Calculated properties

Within TASK, rhombohedral Ge<sub>3</sub>Pb<sub>4</sub>C<sub>3</sub> (space group R3m, rhombohedral) is found to have an electronic DOS in a window of about ±0.2 eV centered on the Fermi energy of 0.319 states/eV per atom.
Within r2SCAN+SOC, Pd2CuSn4 (space group R-3m) (+1% biaxial strain in the (11-20) plane) is found to have an electronic DOS in a window of about ±0.2 eV centered on the Fermi energy of 0.357 states/eV per atom.
cubic VTaMoIr (space group F-43m, cubic) was studied in GGA-PBEsol, where its electronic DOS in a window of about ±0.2 eV centered on the Fermi energy equals 0.929 states/eV per atom, its average electron speed at the Fermi level equals 3.027 10⁵ m/s, its Voigt–Reuss–Hill shear modulus equals 112.3 GPa, its VRH Young's modulus equals 296.1 GPa, its C11 equals 431.9 GPa and its C12 equals 190.9 GPa.
MgTiCdGa (space group Pmmm) was studied in r2SCAN meta-GGA, where its electronic DOS in a window of about ±0.2 eV centered on the Fermi energy equals 0.448 states/eV per atom, its average electron speed at the Fermi level equals 4.479 10⁵ m/s, its Voigt–Reuss–Hill shear modulus equals 53.26 GPa, its VRH Young's modulus equals 132.7 GPa, its ν<sub>H</sub> equals 0.245 and its polycrystalline P-wave velocity equals 5.152 km s⁻¹.
Within rev-vdW-DF2, monoclinic Ba<sub>4</sub>Se<sub>3</sub> (space group C2/m, monoclinic) (on the lattice of Sr4Se3) is found to have an electronic DOS in a window of about ±0.2 eV centered on the Fermi energy of 0.542 states/eV per atom.
tetragonal Co<sub>5</sub>AlCu (space group I4mm, tetragonal) was studied in HSE06 hybrid DFT (remark: doubtful: the run may have ended in a false, metastable or unconverged electronic or spin state), where its electronic DOS in a window of about ±0.2 eV centered on the Fermi energy equals 0.268 states/eV per atom, its spin polarisation near the Fermi level equals -17.91 % and its largest atomic spin magnetic moment equals 2.056 μ_B.
cubic V<sub>3</sub>Fe (space group Pm-3n, cubic) was studied in PBEsol+SOC, where its electronic DOS in a window of about ±0.2 eV centered on the Fermi energy equals 0.816 states/eV per atom.
Within HSE06 hybrid DFT, TiAlMo5 (space group Fmm2) is found to have an electronic DOS in a window of about ±0.2 eV centered on the Fermi energy of 0.528 states/eV per atom.
Within TM, hexagonal Ag<sub>3</sub>Sn (space group P6<sub>3</sub>/mmc, hexagonal) is found to have an electronic DOS in a window of about ±0.2 eV centered on the Fermi energy of 0.280 states/eV per atom.
Within rev-vdW-DF2+SOC, 1T-VTe2 (space group P-3m1) (+1% uniaxial strain along [0001]) is found to have an electronic DOS in a window of about ±0.2 eV centered on the Fermi energy of 0.735 states/eV per atom, a largest atomic spin magnetic moment of 0.796 μ_B and a maximum absolute local orbital moment of 0.011 μ_B.
Sr2Fe4GeP3 (space group Amm2) was studied in v2-sregTM, where its electronic DOS in a window of about ±0.2 eV centered on the Fermi energy equals 0.562 states/eV per atom.
Within HSE06 hybrid DFT, orthorhombic PtSi<sub>4</sub> (space group Ccce, orthorhombic) is found to have an electronic DOS in a window of about ±0.2 eV centered on the Fermi energy of 0.059 states/eV per atom.
Within r2SCAN meta-GGA, tetragonal Mn<sub>6</sub>ZnSnN<sub>2</sub> (space group P4/mmm, tetragonal) is found to have an electronic DOS in a window of about ±0.2 eV centered on the Fermi energy of 0.473 states/eV per atom, a spin polarisation near the Fermi level of -48.35 % and a largest atomic spin magnetic moment of 3.502 μ_B.
tetragonal RuPt (space group P4/mmm, tetragonal) was studied in PBEsol+SOC, where its electronic DOS in a window of about ±0.2 eV centered on the Fermi energy equals 1.360 states/eV per atom.
cubic Y<sub>3</sub>TiO (space group Pm-3m, cubic) was studied in LAK, where its electronic DOS in a window of about ±0.2 eV centered on the Fermi energy equals 0.759 states/eV per atom, its spin polarisation near the Fermi level equals -30.94 % and its largest atomic spin magnetic moment equals 1.440 μ_B.
hcp Co was studied in WC, where its electronic DOS in a window of about ±0.2 eV centered on the Fermi energy equals 0.847 states/eV per atom, its average electron speed at the Fermi level equals 3.696 10⁵ m/s, its spin polarisation near the Fermi level equals -59.70 % and its largest atomic spin magnetic moment equals 1.628 μ_B. As measured, it has an ordered moment of 1.72 μB (for Co, 0 K, neutron diffraction).